Computed values

A surface Rh atom (bonded to H and 9 Rh; level with the adsorbate-free surface's top heavy atom; one of 6 alike) beside reacted SiH3Cl (split into ClSi (on Rh) and 3 × H (on Rh)) on bare Rh(111) (coverage 1.01 per nm²) was studied in r2SCAN ΔSCF on r2SCAN+rVV10 geometries (remark: its lab check passed, but had no case like this; other products may be lower), where its rhodium 3d5/2 electron binding energy below the Fermi level after calibration against a single experimental peak equals 306.83 eV, its Rh 3d5/2 chemical shift referenced to the substrate's own Rh 3d5/2 line equals -0.39 eV, its Rh 3d5/2 XPS shift due to initial-state effects, measured from the substrate's own peak equals -0.43 eV and its ΔBE_final(Rh 3d5/2) vs. substrate peak equals 0.04 eV.